O_S near the a-HfO2/monolayer MoS2 interface, 2.1 Å into the monolayer MoS2 from interface 1, at a site bonded to 3 Mo by HISS (remark: one site in one model; shallow levels aren't counted) → stable charge state across the band gap of monolayer MoS2 0.00 e